Simulation summary

## (-111) surface of monoclinic ZrO<sub>2</sub>, originally clean, then Cl-substituted (O replaced by 2 Cl, 0.8 per nm²), recoil ejection of Cl from the surface, Cl atom 0.16 Å below the topmost atom, with 2 Cl-Zr bonds to the surface, 6.208 eV recoil along the outward surface normal, 1.33 nm² cell, 0 K, single trajectory
r2SCAN molecular dynamics results
height gained by the chlorine atom after 85.04 fs: 3.53 angstrom